vacuum-separated HfO2 (101) slab containing 3 cation planes and constructed from the tetragonal structure (space group P42/nmc), hkl in the 3.6 × 3.6 × 5.2 Å cell setting, 4 H2O/45 Å² adsorbed on each face by one-shot HSE06 on r2SCAN+rVV10 orbitals and geometries (remark: the same calculation in r2SCAN+rVV10 missed its lab check; it may have no barrier to the lower form; only metastable) → specific surface energy (mean of both faces, relative to the crystal and free H2O at 0 K) -0.18 J/m², E_ads per H2O on the clean slab (negative if exothermic) -0.961 eV